Crystal; Case; Theory; Result
gas-phase metathesis TaI₅ + Al(N(CH₃)₂)3 → Ta(N(CH₃)₂)I4 + Al(N(CH₃)₂)2I; -; ωB97X-D3(BJ); "entropy of the singlet transition state for step 2 of 2 relative to the separated reactants at 298 K and 1 bar -199.9 J/(mol K); ΔE_ZPE (separated reactants → transition state of singlet step 2 of 2) 6.2 kJ/mol"
the gas-phase reaction Ru(C2H5)Cp(CO)2 + Si(O)(OSiH3)2 → Ru(OSi(OSiH3)2(CH2CH3))Cp(CO)2; "second reactant: a molecular model of a silanone, which is an Si=O; surface modeled: silica"; ωB97X-D3(BJ); "entropy of the singlet transition state for step 1 of 2 relative to the separated reactants at 298 K and 1 bar -214.4 J/(mol K); ΔE_ZPE (separated reactants → transition state of singlet step 1 of 2) 2.9 kJ/mol"
gas-phase protolysis Ti(NH2)CpCl2 + NH3 → Ti(NH2)2CpCl + HCl; -; ωB97X-D3(BJ); "entropy of the singlet transition state for step 2 of 2 relative to the separated reactants at 298 K and 1 bar -136.3 J/(mol K); ΔE_ZPE (separated reactants → transition state of singlet step 2 of 2) -6.5 kJ/mol"
IrCl₃ + N₂H₄ → Ir(NH₂NH)Cl₂ + HCl (gas-phase protonolysis); -; ωB97X-D3(BJ); "TS entropy for step 2 of 2 at 298 K and 1 bar relative to the separated reactants, triplet path -176.0 J/(mol K); ZPE contribution to the activation enthalpy ΔH‡ relative to separated reactants, triplet path, step 2 of 2 -2.8 kJ/mol"